{"formula": "ZnSb₂O₃Br₂", "sg": "P1̄, triclinic", "xc": "r²SCAN+rVV10", "mean Bader charge on zinc atoms [e]": 1.29, "mean Bader charge on antimony atoms [e]": 1.89, "mean Bader charge on oxygen atoms [e]": -1.29, "mean Bader charge on bromine atoms [e]": -0.60}
{"formula": "RbTl(SeH)₂", "sg": "I4/m, tetragonal", "xc": "r²SCAN+rVV10", "electric field gradient Vzz at H [×10²¹ V/m²]": 1.50, "electric field gradient asymmetry η at the hydrogen nucleus": 0.01, "magnitude of the H quadrupole coupling constant [MHz]": 0.103, "highest pure quadrupole resonance frequency of hydrogen [MHz]": 0.078, "electric field gradient Vzz at Se [×10²¹ V/m²]": 36.4, "electric field gradient asymmetry η at the selenium nucleus": 0.03}
{"formula": "La₂Zn₅Ge₃", "sg": "Ibam, orthorhombic", "xc": "r2SCAN meta-GGA", "first-neighbor distance r(Zn–Ge) [Å]": 2.48, "Zn–Zn nearest-neighbor distance [Å]": 2.53, "first-neighbor distance r(La–Ge) [Å]": 3.24}
{"formula": "HfZrPdZn", "sg": "P4mm, tetragonal", "xc": "r2SCAN meta-GGA", "per-atom electron population of the occupied Zn(3d) states": 9.9, "normalized first moment of the occupied Zn 3d projected density of states about EF [eV]": -7.50}
{"formula": "Li₄CeO₄", "sg": "Cmcm, orthorhombic", "xc": "r2SCAN meta-GGA", "ΔEf [eV atom⁻¹]": -2.51}
{"formula": "ZnMnTeO₆", "sg": "P3̄1c, trigonal", "xc": "r²SCAN+U shifted to the HSE06 gap", "E_onset (direct absorption, α = 1/μm) [eV]": 4.02, "calculated onset energy in excess of the band gap Eg [eV]": 0.21, "E_onset (direct absorption, α = 10/μm) [eV]": 4.21, "coefficient of direct absorption for 589 nm light [per μm]": 0.00, "η_max of an ideal 0.5 μm thick solar cell (direct transitions only) [%]": 0.0}
{"formula": "Y₂Mg₁₇", "sg": "R3̄m, rhombohedral", "xc": "r2SCAN meta-GGA", "electric field gradient Vzz at Y [×10²¹ V/m²]": 0.80, "electric field gradient asymmetry η at the yttrium nucleus": 0.00}
{"formula": "Cs2Tl3Cl5", "sg": "C2/m", "xc": "r²SCAN+rVV10", "electron effective mass [m₀]": 0.97}